{"compound": "bare CuO(111)", "system": "reaction Cu(acnac)2* + 2 H* (on O) → Cu vacancy holding 2 H + Cu(acnac)2(g) (acnac = 4-iminopent-2-en-2-olate) at a top Cu atom (originally bonded to 3 O), 1.39 nm² cell", "method": "rev-vdW-DF2//r2SCAN+rVV10", "remark": "not checked against measurements; a state may be metastable; another spin state is close in energy; includes a change of distant moments; its electronic state is in doubt; r2SCAN+rVV10 distorts this crystal's cell", "desorption energy of the volatile etch product [eV]": 1.95}